Simulation summary

1. Ni diffusion in fcc Al along the Σ3 (112) symmetric tilt grain boundary with tilt axis [1-10]: RPBE (remark: the same calculation in r2SCAN missed its lab check) migration energy of the Ni–vacancy pair on Al sites along [1-10] 0.92 eV, migration energy of the Ni–vacancy pair on Al sites along [11-1] 1.15 eV, E_m of the Ni interstitial/interstitialcy along [1-10] 0.71 eV